1. orthorhombic potassium silver telluride (K3AgTe2) (Ibam): r2SCAN+rVV10 compression modulus 16 GPa
2. tetragonal LiSrAuSnP (P4/nmm), pair: Au Li: a learned potential minimum energy cost of exchanging two atoms (MLIP) 0.68 eV, MLIP energy difference (most favourable other ordered configuration in a small cell minus this one) 70 meV/atom
3. rhombohedral cesium rubidium potassium bromide (Cs2RbKBr4) (R-3m): r2SCAN+rVV10 net spin moment 0.00 Bohr magnetons per atom
4. orthorhombic Li-Rh compound LiRh3 (Imm2): r2SCAN meta-GGA average volume per atom 13.2 Å^3/atom
5. rhombohedral TlPN2 (R32): r2SCAN+rVV10 net spin moment 0.00 Bohr magnetons per atom
6. cristobalite-type PON (I212121): HSE06 hybrid DFT calculated bandgap 6.81 eV
7. Ni3MnO4 (I4/mmm): harmonic phonons (r2SCAN+U, with PBE+U's Born charges) lowest optical phonon frequency at Γ from r2SCAN+U (negative if imaginary) 170 1/cm, highest Γ-point phonon frequency without LO-TO splitting (r2SCAN+U) 494 1/cm, wavenumber of the softest cell-doubling mode from r²SCAN+U (negative when imaginary) 122 1/cm, lowest phonon frequency ω_min in r2SCAN+U (negative if imaginary, otherwise set to 0) 0 1/cm, maximum phonon frequency (r2SCAN+U) 581 1/cm, average phonon frequency (r2SCAN+U) 308 1/cm
8. tetragonal La-Mg-Rh-In compound LaMgRhIn4 (P4/mmm): DFT (PBEsol) intrinsic resistivity at 300 K 15.5 μΩ-cm
9. trigonal hafnium copper phosphide (HfCu2P2) (P-3m1): r2SCAN meta-GGA compression modulus 141 GPa
10. hexagonal lanthanum zinc germanide (LaZnGe) (P-6m2): DFT (PBEsol) smallest principal value of the phonon-limited resistivity tensor at room temperature 68.07 μΩ-cm, resistivity anisotropy ρ_max/ρ_min 2.10, electrical resistivity of a square nanowire 8 nm wide at room temperature 84.2 μΩ-cm
11. tetragonal yttrium iridium silicide (YIr2Si2) (P4/nmm): r2SCAN meta-GGA theoretical density 10.61 g/cm^3, energy relative to competing phases 29 meV/atom, cohesive energy 6.68 eV atom⁻¹, DOS at the Fermi level 0.42 per eV per atom
12. monoclinic SiHI (P21/m), temperature: 300, carriers: holes, doping: 19: AMSET in r2SCAN with spin-orbit coupling hole mobility at room temperature (AMSET) 13 cm²/Vs, thermoelectric power from AMSET for 10¹⁹ holes/cm³ at room temperature 362 μV/K